Calculated properties

DFT-PBEsol run on Cu2SiTe3 [Fdd2], (010) surface, 12.5 Å film (remark: doubtful: the gap is so narrow that the bands may be crossed or inverted) finished: calculated minimum direct energy gap = 0.362 eV
DFT-HSE06 run on ordered In₁.₅Al₀.₅O₃ (112̄0) surface [P6̄m2], 5.1 Å thick film finished: calculated minimum direct energy gap = 2.582 eV
HSEsol run on In₃P₂As [P6₃mc] finished: calculated minimum direct energy gap = 0.889 eV
DFT-HSE06 run on PdPtSrO₆ (112̄0) surface [P312], 5.2 Å thick film finished: calculated minimum direct energy gap = 1.752 eV
HISS run on Fe₄HfGe₆ (001) surface [I4̄2m], 13.0 Å thick film finished: calculated minimum direct energy gap = 0.781 eV
rev-vdW-DF2 run on CdPb₂I₆ [P3̄1m], freestanding sheet, 1-layer finished: calculated minimum direct energy gap = 2.652 eV
DFT-HSE06 run on MgK₂H₄ [I4/mmm] finished: calculated minimum direct energy gap = 4.932 eV
HISS run on WSTe [R3m], freestanding sheet, 1-layer finished: calculated minimum direct energy gap = 2.233 eV, harmonic mean of the directional hole effective masses = 2.561 m_e
DFT-PBEsol run on GaTaOCl₄ [C2], freestanding sheet, 1-layer finished: calculated minimum direct energy gap = 2.396 eV
DFT (LDA) run on BiHgCsF₆ (112̄0) surface [P312], 12.5 Å thick film finished: calculated minimum direct energy gap = 3.775 eV
DFT-HSE06 run on orthorhombic lead chloride (110) surface, 7.2 Å thick film finished: calculated minimum direct energy gap = 4.457 eV; vs experiment: bulk PbCl2 (orthorhombic, Pnma): band gap = 4.88 eV (298 K)
DFT-HSE06 run on GeO2 [Pnma] finished: calculated minimum direct energy gap = 5.107 eV; vs experiment: GeO2 (rutile, P42/mnm): optical gap = 5.35 eV (direct-allowed transition)